According to r²SCAN, fluorine substituting for cobalt at an off-centre position in Co (Fm-3m) (periodic simulation cell of 108 sites) has a Bader charge of F of -0.75 e, a shortest F-Co distance of 2.10 Å, a displacement of F off the lattice site of 0.70 Å, a coordination number of F of 4, a relaxation volume of 2.1 Å³ and an isotropic value of the elastic dipole tensor of 2.7 eV.